DFT results

Formula	Method	Remark	Forward barrier Ea,fwd, referenced to the adsorbed reactant [eV]
the reaction SiF* → F* + Si* on Rh(100)	optB88-vdW//rev-vdW-DF2	the same calculation in rev-vdW-DF2 missed its lab check	2.09